DFT results

At the RPBE at r2SCAN's lattice level, an O_N-V_Ga pair in wurtzite gallium mononitride (No. 186) (q = -2, point group Cs) shows an average distance between the defect O atom and 3 neighboring Ga atoms of 1.912 Å. At the RPBE at r2SCAN's lattice level, an O_P-Zn_Ga pair in zinc-blende gallium monophosphide (defect charge 0, point group C3v) shows a mean O–Ga distance over 3 neighbors of the defect O atom in a 64-site cell with one k-point of 2.046 Å.